Simulation summary

In$_{3}$Al$_{4}$P$_{6}$As (R3m) by PET-OMat-S (machine-learned potential) => Voigt–Reuss–Hill shear modulus 37.45 GPa, Young's modulus (Voigt–Reuss–Hill average) 95.15 GPa, C$_{11}$ 124.8 GPa, C$_{12}$ 44.49 GPa, C$_{13}$ 36.23 GPa, C$_{33}$ 138.4 GPa
yttrium selenide fluoride (P$\bar{6}$m2) by PET-MAD-S 1.6 (machine-learned potential) => heat of formation -3.21 eV atom⁻¹
KNa$_{2}$As (R3m) by PET-MAD-S 1.6 (machine-learned potential) => lowest ω$_{opt}$(Γ) (< 0 if imaginary) 68.71 1/cm
B11 TiAg (P4/nmm), +0.8% uniaxial strain along [110] by MACE-MPA-0 (machine-learned potential) => strain-induced change in total energy 0.178 meV/atom, uniaxial stress σ (positive in tension) 0.421 GPa
Sc4TiO8 (C2/m) by r2SCAN (remark: doubtful) => m$_{e}$* 4.42 m0
CsKSn$_{2}$O$_{3}$ (C2) by r2SCAN (remark: without LO-TO splitting) => maximum zone-center phonon frequency (no LO-TO splitting) 668 1/cm
Rb2Pd3Se4 (Fmmm), on the lattice of Cs2Pd3Se4 by HISS => theoretical smallest valence-to-conduction band gap at the same k-point 2.321 eV
Sr6Ca2N4Se (R3m), -0.8% biaxial strain in the (0001) plane by PBEsol (remark: without LO-TO splitting) => maximum zone-center phonon frequency (no LO-TO splitting) 446 1/cm
FeGa$_{2}$ (Fddd) by SOGGA => Voigt–Reuss–Hill shear modulus 83.92 GPa, Young's modulus (Voigt–Reuss–Hill average) 215.2 GPa, maximum phonon frequency at Γ (simulation cell) 317.7 1/cm, Voigt-Reuss-Hill Poisson ratio ν$_{VRH}$ 0.282, longitudinal sound speed in the polycrystalline material 5.675 km/s, polycrystalline shear wave velocity 3.126 km/s
Ba$_{3}$SrNb$_{2}$O$_{9}$ (P$\bar{3}$m1), under biaxial strain of -4.5% in the (10$\bar{1}$0) plane by SCAN0 => theoretical smallest valence-to-conduction band gap at the same k-point 5.476 eV
GaBNP (Pmc2$_{1}$) by r2SCAN => average volume per atom 11.8 Å³/atom
ordered Hf$_{0.5}$Ti$_{0.5}$Fe$_{2}$ (F$\bar{4}$3m) by r2SCAN (remark: doubtful) => lowest ω$_{opt}$(Γ) (< 0 if imaginary) 151.9 1/cm
ordered Hf$_{0.5}$Ti$_{0.5}$Ni$_{3}$ (Cmmm) by PBEsol => θ$_{D}$^el 424.5 K
ordered W$_{0.5}$Mo$_{0.5}$Se$_{2}$ (Cm), under 4 GPa pressure by PET-OMAD-S+D3(BJ) (machine-learned potential) => average volume per atom 17.8 Å³/atom
InSiS3 (P-31m), -1% biaxial strain in the (0001) plane by r2SCAN+D4 => theoretical energy band gap 1.80 eV
InAl$_{5}$ (P4/mmm) by N12 => ρλ along the c-axis 6.102 10⁻¹⁶ Ω m²